Calculations on NaTlTi4(PO4)6 (R-3) with HSE06 yield an E_form of -2.63 eV atom⁻¹.